First-principles data

Formula & Space group & Functional & Remark & Theoretical E$_{g}$ [eV] \\
\hline
SrBi5O9 & P1 & r²SCAN+rVV10 & - & 0.82 \\
Zn$_{3}$TeSe$_{2}$O$_{4}$ & P2$_{1}$, No. 4 & r²SCAN+rVV10 & - & 1.20 \\
MgPdCu & P3 & r2SCAN & - & 0.00 \\
tin tungsten oxide SnWO$_{5}$ & P4/nmm, No. 129 & r²SCAN+rVV10 & - & 3.12 \\
La$_{2}$Ge$_{2}$VN$_{5}$ & P-1, No. 2 & r2SCAN & - & 0.36 \\
strontium gold oxide Sr$_{3}$Au$_{2}$O$_{4}$ & P2$_{1}$/c, No. 14 & r2SCAN & - & 2.72 \\
Sc2Ge5 & Pmm2 & r2SCAN & - & 0.00 \\
manganese iron sulfide Mn$_{5}$Fe$_{2}$S$_{8}$ & P2, No. 3 & HSE06 & - & 1.85 \\
Rb$_{4}$NaGeO$_{3}$N$_{2}$H$_{3}$ & P-1, No. 2 & DD-r²SCANH with spin-orbit coupling & - & 4.94 \\
calcium lanthanum germanide Ca$_{2}$La$_{3}$Ge$_{5}$ & P6$_{3}$/mmc, No. 194 & r2SCAN & - & 0.00 \\
In$_{2}$SiTe$_{5}$ & P4$_{2}$/m, No. 84 & r²SCAN+rVV10 & - & 0.78 \\
Ti2MoFe6 & P3m1 & r2SCAN & - & 0.00 \\
SrSb2 & P21/m & r²SCANh & - & 0.00 \\
NiSbAs & Pbca, No. 61 & HSE06 & - & 0.00 \\
titanium technetium oxide Ti$_{2}$TcO$_{6}$ & Pnnm, No. 58 & HSE06 & - & 2.39 \\
GaInEr$_{2}$Cs$_{4}$Br$_{12}$ & P-1, No. 2 & r²SCAN+rVV10 & 4f levels left out & 3.15 \\